r2SCAN+rVV10 run on a-Al₂O₃ with an areal fluorine density of 7.2×10¹⁴ cm⁻², ligand transfer F* + Hacac → acac* + HF, which hands acac to a top Al atom (originally bonded to 2 O and 2 F), 1.11 nm² surface cell (remark: one patch of a glass that a learned potential made; the surface is metastable, as it has a lower form) finished: Bader charge of the reacting Al atom at the transition state = 2.62 e, Bader charge of the reacting F atom at the transition state = -0.80 e, Bader charge of the reacting H atom at the transition state = 0.69 e, Bader charge of the reacting O atom at the transition state = -1.31 e
r2SCAN+rVV10 run on polar orthorhombic (Pca21) HfO2 with Al on 12.5% of the cation sites and compensating vacancies on 3.12% of the O sites, (111) film at 0% biaxial strain, one quasi-random Hf28Al4O62 cell (remark: a more distorted form of the stress-free polar phase is lower) finished: mean Born effective charge of Al = 3.28 e, mean Born effective charge of Hf = 5.10 e, mean Born effective charge of O = -2.52 e
B3LYP-D4/C-PCM with no outer waters run on [Ru(OH)(H₂O)₅]2+ in water, geometry: octahedral, multiplicity: 2 finished: highest harmonic wavenumber = 3802 cm-1
DD-r2SCAN run on monoclinic HfO₂ [P2₁/c, no. 14], oxygen vacancy, O site with Hf coordination number 4 and average bond distance 2.20 Å, supercell moment 0 μB for charge 0, 1 μB for charge -1 (remark: the host also self-traps holes; such values missed their lab check) finished: emission width at 0 K (hole capture at charge -1) = 0.47 eV